Calculations on Cs4SiGeS6 in Cm with HISS (remark: doubtful: it includes the strain energy of another functional's geometry) yield an alloy formation enthalpy from the C2/m parent compounds Cs2SiS3 and Cs2GeS3 of 0.558 meV/atom.